First-principles data

Formula & Case & Functional & Remark & Most stable charge state from VBM to CBM of ML WSe2 [e] \\
\hline
an O dangling bond (backed by two Hf) near the interface of amorphous HfO2 on monolayer WSe2 & 1.4 Å into the amorphous HfO2 from interface 2 & HSE06+D3(BJ) & one site in one model; shallow levels aren't counted & -1 \\